{"formula": "Li8Ca5MgSi4N12", "sg": "P2/m", "case": "(20-1) surface", "xc": "r²SCAN", "ionization energy [eV]": 3.28}